Computed values

* Al$_3$As$_4$B [Cm, no. 8], fixed Ga$_3$BAs$_4$ cell: r2SCAN mean nearest-neighbour distance 2.269 angstrom, average of the 4 shortest interatomic distances from the Al site 2.431 angstrom
* barium sodium arsenide (BaNa$_6$As) [R$\bar{3}$m, no. 166], fixed BaNa$_6$Sb cell: r2SCAN mean nearest-neighbour distance 3.220 angstrom, average of the 8 shortest interatomic distances from the As site 3.131 angstrom
* tin telluride (Sn$_2$Te$_3$) [R$\bar{3}$m, no. 166], (0001) biaxial strain, ε$_∥$ = +3%, ε$_⊥$ = 0: rVV10 mean nearest-neighbour distance 3.081 angstrom, shortest center-to-vertex distance in the Sn coordination polyhedron 3.034 angstrom, first-shell Sn bond distance (max.) 3.524 angstrom
* NbSe$_2$ (niobium diselenide) [P6$_3$mc, no. 186], uniaxial strain ∥ [11$\bar{2}$0]: +1%, transverse dimensions constant: r2SCAN+D3(BJ) mean nearest-neighbour distance 2.596 angstrom, shortest center-to-vertex distance in the Nb coordination polyhedron 2.593 angstrom, first-shell Nb bond distance (max.) 2.607 angstrom